Compound & Symmetry & Case & Theory & Remark & Formation enthalpy [eV] \\
\hline
orthorhombic Hf-Mn-Zn compound Hf$_6$MnZn$_5$ & Immm & neutral vacant zinc site (next to 8 Hf, 2 Mn and 4 Zn), 24-atom supercell, elemental reference states & HSE06 & doubtful: it includes the strain energy of another functional's geometry & 1.77 \\
tetragonal Mg-La-Y-Co compound MgLa$_2$YCo & P4/mmm & neutral vacant yttrium site, 30-atom supercell, elemental reference states & SevenNet-l3i5 (machine-learned potential) & - & 1.44 \\
Ba2ZnGa4Ge3 & P-4m2 & neutral Ga vacancy (site 2 of 3), 30-atom cell, from the pure elements & PBEsol & - & 0.35 \\
cubic Zr-Co-Au compound ZrCo$_4$Au & F-43m & neutral vacant zirconium site, 24-atom supercell, elemental reference states & PET-OMat-S (machine-learned potential) & - & 4.32 \\
monoclinic tantalum tungsten oxide TaWO$_4$ & Cm & neutral tungsten antisite on the tantalum site, 36-atom supercell, elemental reference states & rev-vdW-DF2 & doubtful: it includes the strain energy of another functional's geometry & 1.02 \\
monoclinic Y-Au-Zn compound Y$_2$AuZn$_5$ & P2$_1$/m & neutral vacant zinc site (5-fold site), 32-atom supercell, elemental reference states & BLYP & doubtful: it includes the strain energy of another functional's geometry & 0.87 \\
cubic calcium rhodium boride Ca$_2$Rh$_6$B & Fm-3m & neutral vacant rhodium site, 36-atom supercell, elemental reference states & SCAN+rVV10 & doubtful: it includes the strain energy of another functional's geometry & 1.42 \\
monoclinic ordered In$_{0.875}$Ga$_{0.125}$As$_{0.625}$Sb$_{0.375}$ & Pm & neutral arsenic antisite on the antimony site (site 2 of 3), 32-atom supercell, elemental reference states & HSE06 & doubtful: it includes the strain energy of another functional's geometry & -0.32 \\
tetragonal ordered Zr$_{0.25}$Ti$_{0.75}$Au & P4mm & neutral vacant titanium site (next to 6 Au, 6 Ti and 2 Zr), 32-atom supercell, elemental reference states & SevenNet-0 (machine-learned potential) & - & 1.64 \\
ScRhIn5 & P4/mmm & neutral H interstitial, 28-atom cell, from the pure elements & r2SCAN+D3(BJ) & - & 0.55 \\
tetragonal calcium copper arsenide CaCu$_8$As$_4$ & I4/m & neutral vacant copper site (11-fold site), 26-atom supercell, elemental reference states & SevenNet-0 (machine-learned potential) & - & 0.30 \\
Nb2AuC & R-3m & neutral Au vacancy, 28-atom cell, from the pure elements & r2SCAN+SOC & doubtful: it includes the strain energy of another functional's geometry & 2.05 \\
triclinic InGa$_4$BP$_6$ & P1 & neutral vacant phosphorus site (site 4 of 6), 24-atom supercell, elemental reference states & LDA & doubtful: it includes the strain energy of another functional's geometry & 2.62 \\
HfNb2Ti3C6 & C2/m & neutral Ti-on-Nb antisite, 36-atom cell, from the pure elements & r2SCAN & - & -0.57 \\
tetragonal La-Pd-Cu-Al compound La$_2$PdCu$_3$Al$_4$ & P-4m2 & neutral lanthanum antisite on the palladium site, 40-atom supercell, elemental reference states & r2SCAN & - & 2.64 \\
trigonal Y-Zr-Zn compound Y$_2$ZrZn$_3$ & P-3m1 & neutral zirconium antisite on the yttrium site, 36-atom supercell, elemental reference states & PBEsol & - & 0.14 \\
hexagonal Hf-Co-Al compound Hf$_2$CoAl$_3$ & P6$_3$/mmc & neutral aluminum antisite on the hafnium site, 36-atom supercell, elemental reference states & r2SCAN & doubtful & 0.91 \\
tetragonal copper cobalt arsenide CuCoAs & P4/nmm & neutral cobalt antisite on the copper site, 24-atom supercell, elemental reference states & PET-OMat-S (machine-learned potential) & - & 0.11 \\
monoclinic In$_2$NP & Cm & neutral vacant indium site (site 5 of 6), 36-atom supercell, elemental reference states & PET-OMat-S (machine-learned potential) & - & 4.76 \\
orthorhombic LaAuSTe & Pbcm & neutral tellurium self-interstitial, 32-atom supercell, elemental reference states & r2SCAN+D3(BJ) & - & 2.46 \\
monoclinic Zr$_8$C$_4$O$_3$ & C2/m & neutral hydrogen interstitial, 30-atom supercell, elemental reference states & HSE06 & doubtful: it includes the strain energy of another functional's geometry & -0.43 \\
monoclinic potassium lead zirconium selenide K$_2$PbZrSe$_4$ & P2/m & neutral potassium antisite on the zirconium site, 32-atom supercell, elemental reference states & PBEsol & - & 3.30 \\
monoclinic Y$_6$Ge$_3$Se$_2$Te & C2/m & neutral vacant germanium site (site 1 of 2), 36-atom supercell, elemental reference states & r2SCAN+D3(BJ)-ATM & doubtful: it includes the strain energy of another functional's geometry & 2.57 \\
tetragonal beryllium cadmium mercury selenide BeCdHg$_6$Se$_8$ & P-42m & neutral mercury self-interstitial, 32-atom supercell, elemental reference states & TM & doubtful: it includes the strain energy of another functional's geometry & 1.40 \\
monoclinic zirconium molybdenum ruthenium silicide Zr$_3$MoRu$_2$Si$_3$ & Cm & neutral silicon antisite on the ruthenium site, 27-atom supercell, elemental reference states & PBEsol & - & 1.30 \\
MgFeRh4Al2 & P4/mmm & neutral Fe vacancy, 32-atom cell, from the pure elements & PBEsol & - & 2.01 \\
orthorhombic hafnium titanium nickel silicide Hf$_2$TiNi$_4$Si$_4$ & Immm & neutral vacant silicon site (next to 2 Hf, 6 Ni and 1 Ti), 33-atom supercell, elemental reference states & r2SCAN+rVV10 & - & 3.83 \\
zirconium tantalum sulfide Zr$_2$TaS$_6$ & - & neutral vacant sulfur site (next to 2 Ta and 1 Zr) in a sheet, 27-atom supercell, elemental reference states & r2SCAN+SOC & doubtful: it includes the strain energy of another functional's geometry & 2.63 \\
tetragonal BaVO$_2$H & P4/mmm & neutral vacant barium site, 30-atom supercell, elemental reference states & r2SCAN+D3(BJ)-ATM & - & 5.11 \\
rhombohedral ordered In$_{0.5}$Ga$_{0.5}$S$_{0.5}$Se$_{0.5}$ & R3m & neutral vacant indium site (next to 1 Ga and 3 S), 32-atom supercell, elemental reference states & GAM & doubtful: it includes the strain energy of another functional's geometry & 2.38 \\
trigonal Co-Al compound CoAl$_3$ & P-3m1 & neutral vacant cobalt site, aluminum-rich, 36 atoms/cell & r2SCAN+rVV10 & - & 0.78 \\
rhombohedral ordered GeS$_{0.25}$Se$_{0.25}$Te$_{0.5}$ & R3m & neutral oxygen interstitial, 32-atom supercell, elemental reference states & SevenNet-l3i5 (machine-learned potential) & doubtful: the cells may differ in a second way, such as a distortion that only some of them made, so their differences needn't come from the stated change & -1.57 \\